Computed values

According to r2SCAN, an O atom (bonded to 1 In, 1 Ga and 2 Zn at 1.88 to 2.14 Å) in InGaZnO4 (amorphous) (quenched structure 6, no defects) (remark: such values missed their lab check; a learned potential made the glass) has a quadrupole coupling C_Q of ¹⁷O of 2.22 MHz and a field-gradient asymmetry η of 0.85.